According to HSE06 on r2SCAN geometries, an O atom (neighbours Ga at 1.82 Å (which has 3 O), Ga at 1.84 Å (4 O), Zn at 1.99 Å (4 O); 3.09 Å from the defect) at an O vacancy (charge +1; the missing O was bonded to 1 In, 1 Ga and 2 Zn; nearest metals Ga at 1.9 Å, Zn at 2.0 Å, In at 2.5 Å, Zn at 2.6 Å and Zn at 3.3 Å) in am-InGaZnO₄ (remark: not checked against measurements; a learned potential made the glass; it may ionize in a larger cell; this form is never the stable one in HSE06) has an isotropic ¹⁷O hyperfine coupling of -40.6 MHz, a principal ¹⁷O hyperfine value (smallest in size) of -33.4 MHz, a principal ¹⁷O hyperfine value (middle in size) of -33.8 MHz and a principal ¹⁷O hyperfine value (largest in size) of -54.6 MHz.